an O vacancy holding one H in amorphous In-W oxide (In:W = 5:1), charge -1, with H bonded to In at 1.81 Å, In at 2.39 Å, and 2.48 Å from the nearest O / DFT-r2SCAN (remark: a learned potential made the glass; this method's wavenumbers just missed their lab check) / highest harmonic wavenumber of H: 1502 cm-1 / Bader charge on H: -0.45 e
amorphous Ga-Zn mixed oxide with a molar Ga-to-Zn ratio of 1:5, Zn atom (bonded to 4 O at 1.95 to 2.04 Å), no defects, quench #5 / LAK on r2SCAN geometries (remark: such values missed their lab check; a learned potential made the glass) / nuclear quadrupole coupling constant C_Q of ⁶⁷Zn: -16.7 MHz
fluorinated (1̄11)-oriented slab of monoclinic HfO₂ with 18.3 × 10¹⁴ fluorine atoms per cm², etch step *HfF4 + *O + HF(g) + HF(g) → *HfF4-F + *O-H + HF(g) (HF splitting its H-F bond over HfF4 and O, with a second HF as the proton's relay), 1.31 nm² cell, Hf site starting with 1.96, 1.98 and 2.22 Å bonds to O and 2.01, 2.05, 2.14 and 2.34 Å bonds to F / RPBE//r2SCAN+rVV10 (remark: not checked against measurements; the product is barely a minimum; the surface is metastable, as it has a lower form) / reverse barrier height referenced to the adsorbed products: 0.03 eV
amorphous In-Zn oxide (In:Zn = 1:2), Zn atom (bonded to 4 O at 1.90 to 2.00 Å), defect-free, quenched sample 6 / LAK on r2SCAN geometries (remark: such values missed their lab check; a learned potential made the glass) / nuclear quadrupole coupling constant C_Q of ⁶⁷Zn: 25.2 MHz
HfSe₂-supported HfSSe layer (Se-Hf-S bottom to top) under the AbC AcB → AbC BaC sliding transition, stacking listed bottom to top, anions in uppercase, layers strained to a common in-plane lattice constant / DFT (LDA) (remark: not checked against measurements; rough, as the gap is nearly or fully closed) / Δ(V_vac,top − V_vac,bottom): -228.6 mV / switchable P_2D (half the absolute change in vertical dipole per area): 1.012 pC/m / barrier height for sliding out of AbC AcB stacking: 14.67 meV per unit cell / sliding energy barrier per unit area, starting from AbC AcB stacking: 1.274 meV Å⁻² / barrier height for sliding out of AbC BaC stacking: 11.18 meV per unit cell / theoretical interlayer shear strength, sliding out of AbC AcB stacking: 295 MPa
MoP [#187], Mg diffusing by the vacancy mechanism, on the Mo sublattice, in a pair with one Mo vacancy / PBEsol on r2SCAN geometries (remark: not checked against measurements; a structure wasn't relaxed in its final electronic state; a saddle isn't fully relaxed; activation energies built on it missed their lab check) / in-plane migration barrier, (001) plane: 4.08 eV / Em (3D), upper bound: 5.74 eV / highest saddle-point energy for solute jumps, relative to the most stable solute–vacancy pair: 1.04 eV
a Zn vacancy near the interface of amorphous Al2O3 on ZnO(11-20), 2.3 Å into the ZnO from interface 1 / HISS (remark: one site in one model; shallow levels aren't counted; the defect moves or rebonds away from this site) / stable charge state at the VBM of ZnO: 2 e / stable defect charge state at EF = EC of ZnO: -2 e
a-Al₂O₃ on a-SiO₂, O atom (bonded to 3 Al at 1.78 to 1.89 Å; 3.0 Å from the defect's centre; 3.1 Å into the amorphous Al2O3 from the interface) at an O vacancy with added 2 H (charge 0; 1.3 Å into the amorphous Al2O3 from the interface) in a stack / HSE06 ΔSCF (remark: atoms' shifts narrowly missed their lab check; one small model of the interface) / O 1s CLS vs. mean BE inside defect-free a-Al₂O₃: -0.40 eV
S diffusion along the coincidence interface of Cu(111) with C-terminated 3C-SiC(-1-1-1), domain-matched at 13:9 surface unit cells, 13.9° twist, SiC carrying strains of -1.4% and -1.4% / DFT-r2SCAN (remark: this method missed its lab check; an idealized interface; may depend on the cell's width) / migration barrier of the S_Cu–V_Cu complex in the [1̄01] direction: 1.60 eV / migration barrier of the S_Cu–V_Cu complex in the [12̄1] direction: 1.60 eV
bare In0.5Ga0.5As(110), etch step *AsH2 + *AsH → *As + AsH3(g) (AsH3 forming from AsH2 and a neighbouring AsH; once the site has reacted with 3 HCl), 1.46 nm² cell / RPBE//r2SCAN+rVV10 (remark: not checked against measurements; a higher saddle may lie on the way; the alloy is an ordered stand-in; the initial surface may have a lower form; the saddle covers only a later part of the step) / activation energy: 1.08 eV
surface reaction AlH(hfac)(ads) → AlH(ads) + hfac(ads) on Cu(111), hfac: hexafluoroacetylacetonate / harmonic transition-state theory on RPBE//rev-vdW-DF2 (remark: a much lower path may exist) / log10(kf/s⁻¹) at 200 °C: -23.1 / log10(kf/s⁻¹) at 300 °C: -16.9 / log10(kf/s⁻¹) at 400 °C: -12.4 / log10 of the site-normalized backward rate constant in s⁻¹ at unit coverages, 300 °C: 1.4
amorphous In-Ga oxide (In:Ga = 3:1), O atom (bonded to 3 In; 2.97 Å from the defect) at an O vacancy holding one H (charge +1; as H on metal; the missing O was bonded to 3 In; nearest metals In at 2.2 Å, In at 2.5 Å, In at 2.6 Å, In at 2.8 Å and Ga at 3.0 Å) / HSE06 on r2SCAN geometries (remark: such values missed their lab check; a learned potential made the glass) / ¹⁷O NMR quadrupolar coupling parameter C_Q: 5.23 MHz
Si–H bond scission by NH₂O⁻(aq) in the SiGe model cluster SiH(GeH₃)₂–H, 3 extra explicit H2O, [etchant] = 1 M, associative pathway / ωB97M-V/SMD//B3LYP-D4 (remark: this method missed its lab check; no saddle was found, so a constrained structure stands in for it) / activation free energy from the separated reactants to the first transition state (Si–O bond formation) at 25 °C: 27.7 kJ mol⁻¹
Ta in place of Hf at the 180° domain wall on (100) in polar orthorhombic (Pca21) HfO2, with the tetragonal pattern reversed and the polar layers in register, charge +1, defect at (0, 0, 0) of the non-polar parent's cell, one defect per 51 Å² of wall / r2SCAN on r2SCAN+rVV10 geometries (remark: not checked against measurements; uncorrected for its images' field, which can attract the wall) / Eb to the domain wall (positive if attractive): 0.076 eV / magnitude of the energy change of the defect from one domain to the other: 0.002 eV
SiMe3Cl adsorbed on bare amorphous Al2O3, coverage 0.90 per nm², reacted: split into SiC3H9 (on O) and Cl (on Al), 1 Si-Cl bond opened / RPBE-D3//r2SCAN+rVV10 (remark: not checked against measurements; one small patch, and a learned potential made the glass; other products may be lower) / E_ads for reactive adsorption from the gas phase (negative if exothermic): -2.16 eV
O-vacancy defect near the interface between SiO₂ and Si(111), 2-coordinated site (all Si) in amorphous SiO₂, 1.9 Å away from interface 1 / HISS (remark: one site in one model; shallow levels aren't counted) / most stable charge state over the full Si bandgap: 0.00 e
polar orthorhombic (Pca21) ZrO2, clamped to the polar phase's (011) plane at -3% biaxial strain, in its own lowest orientation / DFT (LDA) (remark: not checked against measurements) / shortest pseudocubic lattice parameter: 5.024 Å / intermediate pseudocubic lattice parameter: 5.034 Å / long-axis lattice parameter of the pseudocubic cell: 5.057 Å
clean Si-Co-Si trilayer-terminated CoSi₂(111), surface Co atom (bonded to 7 Si, and to W of the adsorbate; 0.3 Å below the adsorbate-free surface's top heavy atom) beside reacted WCl6 (split into Cl5W (on Co and Si) and Cl (on Si)), adsorbed at a surface density of 0.91 × 10¹⁴ per cm² / RPBE ΔSCF on r2SCAN+rVV10 geometries (remark: its lab check passed, but had no case like this; other products may be lower) / ΔEB(Co 2p3/2) relative to the substrate line: 0.28 eV
Si₃H₈* dissociation to SiH₃SiH₂SiH₂* + H* on the (101̄2) face of Si-terminated NbSi₂ carrying 7.8 CH₃O per nm², A = 1.53 nm² / rev-vdW-DF2 (remark: this method missed its lab check on clean surfaces' barriers; the surface itself rearranges; the layer rearranges into a higher form than its reference, and a lower one may exist; the barrier may be too high, as the path starts above the reactants' lowest state) / reverse Ea relative to isolated adsorbed products: 1.62 eV
GaSb [#216], primary knock-on antimony atom, 144-atom simulation box at 0 K, one trajectory at recoil energy 15.7 eV, 4 bonded Ga neighbours, knock-on direction tilted approx. 3° from [110] and 33° from the direction towards one of them, Sb atom 4.3 Å forward along the recoil axis and 0.2 Å off it / r2SCAN molecular dynamics / distance of the primary knock-on atom (PKA) from its initial position at 76.39 fs: 2.49 Å / distance of the primary knock-on atom (PKA) from its initial position at 117.43 fs: 2.89 Å / distance of the primary knock-on atom (PKA) from its initial position at 174.83 fs: 3.08 Å / distance of the primary knock-on atom (PKA) from its initial position at 257.33 fs: 2.96 Å / distance of the primary knock-on atom (PKA) from its initial position at 384.83 fs: 1.86 Å / distance of the primary knock-on atom (PKA) from its initial position at 579.79 fs: 1.28 Å
amorphous In-Zn oxide (In:Zn = 1:1), Zn atom (bonded to 4 O; 3.96 Å from the defect) at an O vacancy (charge +2; the missing O was bonded to 4 In; nearest metals In at 1.7 Å, In at 2.5 Å, In at 2.7 Å, In at 2.7 Å and Zn at 3.5 Å) / DFT-r2SCAN (remark: such values missed their lab check; a learned potential made the glass; the structure isn't a minimum in HSE06) / nuclear quadrupole coupling constant C_Q of ⁶⁷Zn: -17.2 MHz / quadrupole asymmetry parameter η: 0.53
exchange reaction MoF₅(g) + Al(N(CH₃)₂)3(g) → Mo(N(CH₃)₂)F₄(g) + Al(N(CH₃)₂)2F(g) / ωB97M-V//ωB97X-D3(BJ) (remark: not checked against measurements) / ΔH_rxn at 298 K: -152.3 kJ mol⁻¹ / Gibbs free energy of reaction at 100 °C and 1 bar: -155.2 kJ mol⁻¹ / Gibbs free energy of reaction at 200 °C and 1 bar: -156.3 kJ mol⁻¹ / Gibbs free energy of reaction at 300 °C and 1 bar: -157.4 kJ mol⁻¹ / Gibbs free energy of reaction at 400 °C and 1 bar: -158.7 kJ mol⁻¹
normal Al–O bond near the Al₂SiO₅/GaN interface on the (0001) face, 1.4 Å into the amorphous Al2SiO5 from interface 1, the Ga face, (0001), of GaN against Al2SiO5, total charge 0, reaction: among the atoms of Al-O + HF, a step that breaks O-H, O-Al, O-Al, Al-F, Al-O and Al-F and forms O-H, Al-O, Al-F and Al-O / r2SCAN+rVV10 + transition-state theory with a kT/h prefactor (remark: one path at one site in one model; a more direct path may be much lower; an end point may not be fully relaxed; more than one step, with one saddle converged; not checked against measurements) / log₁₀ of the forward reaction rate (s⁻¹) including zero-point energy at 125 °C: 2.0 / log₁₀ of the forward reaction rate (s⁻¹) including zero-point energy at 400 °C: 6.7
Si, complex of substitutional Se and substitutional B, charge 0, spin 1/2, about Cs symmetry, nucleus: Si with 3 Si at 2.34 to 2.35 Å and 1 Se at 2.53 Å, with the most spin, mean of 2 alike / DFT-HSE06 (remark: probably depends on the cell's size; the isotropic part lacks core polarization) / smallest-magnitude principal value of the ²⁹Si hyperfine tensor: -13.0 MHz / median-magnitude eigenvalue of A(²⁹Si): -13.0 MHz / ²⁹Si principal hyperfine coupling constant of largest magnitude: -47.7 MHz
amorphous indium gallium zinc oxide with an atomic ratio of In:Ga:Zn = 1:4:1, O atom (neighbours Ga at 1.87 Å (which has 4 O), Zn at 1.97 Å (4 O), Zn at 2.08 Å (4 O), Ga at 2.10 Å (5 O); 2.49 Å from the defect) at interstitial H (charge -1; as H on metal; nearest metals Ga at 1.7 Å, Zn at 1.8 Å, Ga at 2.8 Å, Ga at 3.0 Å and Ga at 3.1 Å) / LAK ΔSCF on r2SCAN geometries (remark: not checked against measurements; a learned potential made the glass; usually not the lowest form at this charge; without the cell's charged background, about 0.2 eV higher per unit of positive charge) / O 1s chemical shift in binding energy, referenced to the average of all O sites in the defect-free film: -0.22 eV
hexagonal La2O3 [P-3m1], Cu on La's site, charge +2, spin 1, about C1 symmetry, nucleus: La with 7 O at 2.34 to 2.81 Å, 2.72 Å from the atom with the most spin, mean of 2 alike / DFT-HSE06 (remark: a lower, rearranged state exists; the isotropic part lacks core polarization) / eigenvalue of the ¹³⁹La hyperfine interaction tensor with the smallest absolute value: -5.48 MHz / principal ¹³⁹La hyperfine coupling of second-largest magnitude: -6.20 MHz / lanthanum-139 principal hyperfine constant Azz (largest in magnitude): -7.77 MHz
one Si atom on free-standing monolayer h-BN, 21.8° tilt grain boundary (pentagons and heptagons, B–B bonds), the relaxed defect's faces differ, one named the top side / r2SCAN+rVV10 (remark: r2SCAN+rVV10 missed the one such barrier measured; bonds of the sheet break open) / relative energy ΔE at the permeation TS (vs. free atom): 0.70 eV / transition-state energy for passing through, relative to an adatom on the pristine sheet: 1.45 eV
beta-Ga2O3 [C2/m], N on O's site next to S on O's site, charge +3, on the O site with 3 Ga at 1.84 to 1.94 Å / DFT-r2SCAN (remark: such values missed their lab check) / initial-state ΔEB(O 1s), defective minus perfect crystal, for a single atom 4.1 Å from the defect centre (lower signed value of 2 site types there): 1.12 eV / O 1s BE shift vs. defect-free bulk in the initial-state approximation (single atom 4.1 Å from the defect centre, higher-valued of 2 environments at this distance): 1.49 eV
Al₃Ti [#139], chemical (antisite) disorder, D0₂₂, LRO parameter 0.89 (1 = perfect order, 0 = random), FM starting configuration, no lattice vibrations, orientation-averaged, spin channels conducting in parallel / r2SCAN + Kubo-Greenwood on PBEsol geometries (remark: not checked against measurements; spin mixing could raise it; this functional tends to overestimate metals' moments; relaxed without spin) / residual resistivity ρ0: 101 μΩ·cm
amorphous In-Ga mixed oxide with a molar In-to-Ga ratio of 2:1, O atom (neighbours In at 2.02 Å (which has 5 O), In at 2.04 Å (5 O), In at 2.14 Å (6 O)), pristine, quenched model 6, 1 eV broadening, energies calibrated against the measured ZnO peak / LAK with a full core hole on r2SCAN geometries (remark: not checked against measurements; a learned potential made the glass) / absolute height of the 1st of 4 peaks in the oxygen K-edge absorption spectrum: 0.84 Mb / O K-edge XAS peak cross-section (peak 2 of 4): 0.74 Mb / σ_peak (O K-edge XAS, peak 3 of 4): 0.79 Mb / O K-edge XAS intensity at the top of peak 4 of 4 (as a cross section): 0.32 Mb
NbC [#225], Ag at an interstitial site / optB86b-vdW on r2SCAN geometries (remark: not checked against measurements; it pushes an atom of C off its site) / dissolution energy of Ag, referenced to bulk Ag: 8.70 eV
clean Mo(110) surface, I atom (bonded to 3 Mo of the surface) of reacted TiI4 (split into I3Ti (on Mo) and I (on Mo)), adsorbed at a surface density of 0.89 × 10¹⁴ per cm² / r2SCAN+rVV10 (remark: other products may be lower) / shortest adsorbate–surface I–Mo distance: 2.84 Å / distance from I to the farthest surface Mo atom bonded to it: 2.88 Å / z − z(top heavy atom of the adsorbate-free surface): 2.3 Å